First-principles data

## hydroxylated m-HfO$_{2}$(001) with 7.6 bridging OH per nm², reaction O-H* + O-SiH(NMe2)2* → (O)2SiH(NMe2)* + HNMe2 (later ligand exchange; following O-H* + SiH(NMe2)3 → O-SiH(NMe2)2* + HNMe2; the grafted Si is bonded to one O of the surface), periodic cell with a 1.06 nm² cross section
rev-vdW-DF2//r2SCAN+rVV10 results
remark: r2SCAN+rVV10 missed its lab check on barriers; a higher saddle may lie on the way; a lower path may exist; the by-product is still bonded
activation barrier for the reverse reaction, starting from the adsorbed products: 0.57 eV

## H-covered Ge(110) with one adatom bound to each topmost Ge, etch step (*Ge)(*GeH)2Ge• + BCl3(g) → (*Ge)(*GeH)2GeCl + BCl2(g) (the dangling bond taking Cl from BCl3), periodic slab with a lateral area of 1.36 nm²
HSE06-D3(BJ)//r2SCAN+rVV10 results
remark: this method missed its lab check on barriers; semilocal DFT tends to lower or remove radicals' barriers; the product is barely a minimum
E$_{a}$,rev (from adsorbed products): 0.01 eV

## O_3≡Si• defect near the SiO$_{2}$/Si(001) interface (model 2), 2.6 Å into the amorphous SiO2 from interface 1, total charge 0, reaction: Si• + H2O → Si-OH + H
LC-ωPBE results
remark: one path at one site in one model; the bonds that change differ from those named; the products have a lower arrangement; not checked against measurements
activation energy of the reverse reaction: 1.26 eV

## O3≡Si• dangling bond near the SiO$_{2}$/Si$_{0.75}$Ge$_{0.25}$(110) interface, with the Si$_{0.75}$Ge$_{0.25}$ pseudomorphically strained to Si, 4.3 Å into the amorphous SiO2 from interface 2, total charge 0, reaction: Si-Cl + H2O → Si-OH + HCl
HSE06 results
remark: one path at one site in one model; an end point may not be fully relaxed; not checked against measurements
activation energy of the reverse reaction: 0.49 eV

## O vacancy near the interface of SiO$_{2}$ on relaxed Si$_{0.25}$Ge$_{0.75}$(001), 1.4 Å into the amorphous SiO2 from interface 1, total charge 0, reaction: Si-Si + H2 → Si-H + H-Si
HISS results
remark: one path at one site in one model; the products have a lower arrangement; not checked against measurements
activation energy of the reverse reaction: 1.98 eV

## SiO$_{2}$(101) surface (α-cristobalite) bearing 4.9 OH/nm² as single silanols, reaction O-Ni(acac)* + H2O → O-Ni(OH)* + Hacac (co-reactant's ligand exchange; following O-H* + Ni(acac)2 → O-Ni(acac)* + Hacac; the grafted Ni is bonded to one O and one OH of the surface), 1.63 nm² slab cell
RPBE//r2SCAN+rVV10 results
remark: r2SCAN+rVV10 missed its lab check on barriers; its electronic state is in doubt; the saddle may be that of another motion
E$_{a}$,rev (from adsorbed products): 0.55 eV

## clean Si(001)-(2×1), reaction InCl3(g) → InCl2* + Cl* (dissociative adsorption; the two halves go to neighbouring atoms of two dimers in one row) at whichever two nearby dimer atoms give the lowest path (bare Si and bare Si), 2.36 nm² slab cell
HSE06-D3(BJ)//r2SCAN+rVV10 results
remark: r2SCAN+rVV10 missed its lab check on barriers; a barrierless path may exist; a higher saddle may lie on the way; a lower path may exist; a state with two lone dangling bonds may have a lower, spin-polarized form; its electronic state is in doubt; other bonds change too; the saddle covers only a later part of the step; the saddle covers only part of the step; the saddle may be that of another motion
reverse reaction barrier: 0.33 eV

## GaN(0001)-(2×2):H with N adatoms, reaction SiH2Cl2(g) + H* → SiH2Cl* + HCl(g) (exchange with a surface group; the molecule's Cl atom bonds to the surface group's H atom, and the rest of the molecule stays on the surface) at a surface N adatom, 1.05 nm² slab cell
r2SCAN+rVV10 results
remark: not checked against measurements; a higher saddle may lie on the way; the saddle covers only a later part of the step; the saddle covers only part of the step; the saddle may be that of another motion
E$_{a}$,rev (from adsorbed products): 0.03 eV